First-principles data

Calculations on intact adsorbed HfF4 on α-cristobalite SiO2(101) with 2.4 OSiMe3 and 2.4 OH per nm² (coverage 0.61 per nm²) with r²SCAN on r²SCAN+rVV10 geometries (remark: one of several forms of this termination) yield an adsorbate-induced VL shift vs. the surface before adsorption of 0.40 eV. With LAK on r²SCAN geometries, we obtain for an In atom (with a share of the trapped electrons; neighbours O at 2.15, 2.21 and 2.26 Å; nearest metal Zn at 3.05 Å; 1.56 Å from the defect) at an O vacancy (charge 0; the missing O was bonded to 2 In and 1 Zn; nearest metals In at 1.6 Å, In at 1.9 Å, Zn at 3.4 Å, Zn at 3.4 Å and Zn at 3.5 Å) in low-density a-InGaZnO4 (ρ = 5.53 g/cm³) (remark: such values missed their lab check, which had only other elements; a learned potential made the glass) a ¹¹⁵In NMR quadrupolar coupling parameter C_Q of -336 MHz and a quadrupole asymmetry parameter η of 0.29. With DFT (PBEsol), we obtain for Re on Ru's site in hcp Ru (space group P63/mmc) (remark: this method missed its lab check) a V_rel of 1.2 Å³, a dE_f/dε for biaxial strain in the (001) plane, tension positive of -32 meV/% and a strain derivative of the defect formation energy under uniaxial tension along [100] of -12 meV/%. Calculations on the etch step CCl4(g) → CCl3 (near the surface, with no covalent bond to it) + Cl (on 1 Hf), where the CCl3 is held as a cation (CCl4 breaking its C-Cl bond) on bare monoclinic HfO2(-111) (1.31 nm² cell) with HSE06-D3(BJ)//r²SCAN+rVV10 (remark: not checked against measurements; the saddle may be that of another motion) yield a barrier height measured from the adsorbed state of 1.22 eV, an ETS relative to the separated reactants of 0.35 eV, a barrier height for the reverse reaction of 0.10 eV and a largest cumulative energy rise between any state and a later one on the reaction pathway of 1.22 eV. Calculations on Mg on a lattice site in c-Si (charge -1, C3v but nearly Td symmetry, atom: the defect's Mg, with 4 Si as neighbours) with r2SCAN meta-GGA (remark: a nearby empty level may soften the modes too much) yield a single-atom spring constant k_max along the stiffest direction with all other atoms clamped of 8.40 eV/Å², an on-site IFC (intermediate axis, other atoms fixed) of 7.19 eV/Å² and a smallest eigenvalue of the on-site force-constant matrix with all other atoms held fixed of 5.43 eV/Å². With r²SCAN+rVV10, we obtain for initially bare Mo(100), after adsorbing 15.2 S per nm² (0.79 nm² cell) (remark: a rebuilt layer, which a real surface needn't reach; r2SCAN+rVV10's magnetism here may be an artefact) a pre-modification mean Bader charge of surface Mo that becomes bonded to 3 added S of -0.03 e, an average Bader charge on surface Mo atoms with 3 added S, after surface modification of 0.65 e, a mean Mo–Mo back-bond length before modification, for back bonds that stay intact, surface Mo bonded to 3 of the added S of 2.702 angstrom and a post-modification average Mo–Mo back-bond distance (unbroken bonds) at surface Mo sites with 3 added S of 2.947 angstrom.